Simulation summary

r2SCAN predicts that LiSc$_{2}$Ga (Fm-3m) has a formation energy from the elements of -0.37 eV atom⁻¹.
HSE06 gives TlCu$_{3}$O$_{2}$ (P-3m1) a calculated energy gap of 1.48 eV.
r²SCAN+rVV10 with independent particles and G0W0's gap predicts that ThTe$_{2}$ (Pnma) (gap: G0W0, wavelength: 1064, thickness: 500) has an ε$_{∞}$ (IPA) of 12.22.
r²SCAN+rVV10 gives Cs$_{4}$HfSiP$_{4}$ (C2) a magnetization M of 0.00 μB/atom.